[LDA (VWN)] InZnZr2(100) surface (I4/mmm), t_film = 10.8 Å: D(E) averaged from about 0.2 eV below to about 0.2 eV above E_F = 1.056 states/eV per atom
[DFT (r2SCAN)] Ga6Fe6Hf (Immm), neutral antisite hafnium on the gallium sublattice (site 1 of 3), 26 atoms/cell: mean outward displacement of first-shell atoms from the defect site = 0.020 Å, largest atomic shift in the host crystal = 0.377 Å
[DFT (r2SCAN)] CoFe4Mn4 (I4/mmm): D(E) averaged from about 0.4 eV below to about 0.4 eV above E_F = 0.861 states/eV per atom, DOS spin polarization near E_F = 41.46 %, largest single-site spin moment (m_max) = 2.196 μ_B
[vdW-DF-cx] Sr2ZnNBi(010) surface (P21/m), t_film = 4.2 Å (remark: doubtful: it includes the strain energy of another functional's geometry): surface energy = 0.8 J m-2
[hybrid DFT (HSE06)] Bi2HgRb2Cs2(11-20) surface (R-3m), t_film = 6.4 Å: calculated E_g^dir = 0.869 eV
[DFT (r2SCAN)] Mg2GeSiN4 (Pmn21), (010) surface, 11.4 Å film: VBM depth below vacuum = 4.5 eV
[DFT (LDA)] Sc4IrCu2Al (R-3m), (10-10) surface, 4.0 Å film (remark: doubtful: it includes the strain energy of another functional's geometry): surface energy = 1.9 J m-2
[DFT (LDA)] KNa2ScI6 (R3), neutral I vacancy (site 1 of 2), 30-atom cell: calculated largest eigenvalue gap in the neighborhood of the Fermi level = 2.572 eV, calculated energy gap between occupied and unoccupied states = 0.000 eV
[HSEsol] KAuSe (Cmcm), (010) surface, 16.3 Å film: VBM depth below vacuum = 5.0 eV
[DFT (r2SCAN)] Zr6PdTe2 (P-62m), (10-10) surface, 13.3 Å film: WF = 3.7 eV
[rev-vdW-DF2] W3B2 (P4/mbm), neutral vacant tungsten site (6-fold site), W-rich case, periodic cell with 30 atoms (remark: doubtful: it includes the strain energy of another functional's geometry): E_f = 1.8 eV
[DFT (r2SCAN)] TiAl3-type Pd3In (I4/mmm), Be substituting for Pd (site 2 of 2), 1 in 24: lattice parameter along the a axis = 4.093 Å, lattice constant c = 7.577 Å, average of the 12 shortest interatomic distances from the doping site = 2.758 Å, relative change in volume per atom = -0.687 %